Compound; Symmetry; Case; Method; Remark; Result
Bi2Ti4O11; C2/c; (100) surface, ending in half a plane of BiO over half a plane of O, half a plane of O, half a plane of BiO and Ti; r2SCAN; -; specific surface energy 0.72 J m⁻²
CaMgP2O7; P-1; Ca vacancy; r2SCAN with HSE06 band edges; -; photoluminescence linewidth at 300 K for recombination of a conduction-band electron with the defect in charge state -1 0.90 eV
(001)-oriented MgTi4N5 surface; Immm; top layer a half-occupied layer of MgN, then TiN; r2SCAN; -; "outward displacement of the outermost Mg atoms relative to the slab centre -0.08 angstrom; outward displacement of the outermost N atoms relative to the slab centre -0.14 angstrom"
gallium phosphide (GaP); -; cadmium–vacancy complex (CdGa–VGa); r2SCAN; Cd_Ga–v_Ga can rearrange into a lower defect; metastable (-/2-) CTL above the VBM 0.56 eV